(110) face of GaAs with no preadsorbed species, etch step *GaCl + Cl2(g) → *GaCl-Cl + Cl (on 1 As), where Cl is shared with Ga (Cl2 splitting its Cl-Cl bond; once the site has reacted with 1 Cl2), 1.35 nm² cell by HSE06-D3(BJ)//r²SCAN+rVV10 (remark: its k-points omit Γ, so the gap may be too wide; the molecule first splits at other atoms; the saddle covers only a later part of the step) -> calculated transition-state bandgap of the thin slab with surface states 1.98 eV
Ge(110), with one H on each top Ge atom, etch step (*Ge)(*GeH)2GeI + HI(g) → (*GeH)2GeI2 + *GeH (HI breaking the Ge-Ge back bond), 1.36 nm² cell by HSE06-D3(BJ)//r²SCAN+rVV10 (remark: its k-points omit Γ, so the gap may be too wide) -> calculated energy gap E_g of the thin slab with its surface states prior to the reaction 2.41 eV, E_HOMO (slab, before reaction, vs. vacuum) -5.37 eV, position of the slab's lowest empty level prior to reaction, with the vacuum level set to zero -2.96 eV
Si(111) with a monolayer of Br (one on each outermost Si atom), etch step (*Si)3SiBr + MeOH(g) → (*Si)3Si(OCH3) + HBr(g) (MeOH replacing Br), 1.15 nm² cell by HSE06-D3(BJ)//r²SCAN+rVV10 (remark: its k-points omit Γ, so the gap may be too wide) -> calculated energy gap E_g of the thin slab with its surface states prior to the reaction 1.71 eV, E_HOMO (slab, before reaction, vs. vacuum) -6.01 eV, position of the slab's lowest empty level prior to reaction, with the vacuum level set to zero -4.29 eV, calculated transition-state bandgap of the thin slab with surface states 1.77 eV, calculated electronic band gap of the thin slab model at the end of the step, including surface states, with any evolved gas removed 1.73 eV, E_HOMO of the reacted slab (E_vac = 0, any gas product removed) -5.80 eV
α-cristobalite SiO2(101) with 4.9 NH2 per nm², etch step (*O)SiF3 + HCl(g) → *OH + SiClF3(g) (HCl breaking the last Si-O back bond; once the site has reacted with 2 HF), 1.63 nm² cell by HSE06-D3(BJ)//r²SCAN+rVV10 (remark: the surface is metastable, as it has a lower form) -> calculated energy gap E_g of the thin slab with its surface states prior to the reaction 6.13 eV, E_HOMO (slab, before reaction, vs. vacuum) -6.96 eV, position of the slab's lowest empty level prior to reaction, with the vacuum level set to zero -0.83 eV, calculated transition-state bandgap of the thin slab with surface states 6.18 eV, calculated electronic band gap of the thin slab model at the end of the step, including surface states, with any evolved gas removed 6.06 eV, E_HOMO of the reacted slab (E_vac = 0, any gas product removed) -6.80 eV
hydroxylated monoclinic HfO2 (-111) with terminal OH, bridging OH and H2O densities of 2.3, 2.3 and 2.3 nm⁻² respectively, reaction O-H* + Si2Cl6 → O-Si(SiCl3)Cl2* + HCl (first ligand exchange; SiCl3 = trichlorosilyl), 1.31 nm² cell by HSE06-D3(BJ)//r²SCAN+rVV10 (remark: other bonds change too) -> calculated gap between the highest occupied and lowest unoccupied levels of the reacted thin slab (surface states included, any gaseous product removed) 5.85 eV, post-reaction HOMO level of the slab relative to E_vac (any gaseous by-product removed) -7.50 eV, energy of the slab's lowest unoccupied state relative to the vacuum level after reaction and removal of any gas-phase product -1.65 eV
hydroxylated monoclinic ZrO2(001), with 7.5 bridging OH per nm², etch step *Zr + *OH + HF(g) + NH3(g) → *Zr-F + H2O(g) + NH3(g) (HF turning OH into H2O, with NH3 as the proton's relay), 1.07 nm² cell by r²SCAN+rVV10 -> calculated energy gap E_g of the thin slab with its surface states prior to the reaction 4.39 eV, calculated electronic band gap of the thin slab model at the end of the step, including surface states, with any evolved gas removed 4.46 eV
hydrogen-passivated Si0.5Ge0.5(100)-2×1 surface with a single H bonded to every dimer atom, etch step (*Ge)2(*SiH)Ge• + COF2(g) → (*Ge)2(*SiH)GeF + COF(g) (the dangling bond taking F from COF2), 1.22 nm² cell by HSE06-D3(BJ)//r²SCAN+rVV10 (remark: its k-points omit Γ, so the gap may be too wide; one random arrangement of the alloy) -> calculated energy gap E_g of the thin slab with its surface states prior to the reaction 1.23 eV, E_HOMO (slab, before reaction, vs. vacuum) -5.16 eV, position of the slab's lowest empty level prior to reaction, with the vacuum level set to zero -3.93 eV, calculated transition-state bandgap of the thin slab with surface states 1.05 eV, calculated electronic band gap of the thin slab model at the end of the step, including surface states, with any evolved gas removed 2.04 eV, E_HOMO of the reacted slab (E_vac = 0, any gas product removed) -5.60 eV
a-Al2O3 (7.2 F/nm²), etch step *AlF + *O + HF(g) + H2O(g) → *AlF-F + *O-H + H2O(g) (HF splitting its H-F bond over AlF and O, with H2O as the proton's relay), at a site with one Al that starts bonded to F at 1.78, O at 1.80, O at 1.88, O at 1.88 and O at 1.88 Å, 1.11 nm² cell by r²SCAN+rVV10 (remark: one patch of a glass that a learned potential made; one site of one small amorphous model; the saddle covers only a later part of the step; the surface is metastable, as it has a lower form) -> calculated transition-state bandgap of the thin slab with surface states 4.63 eV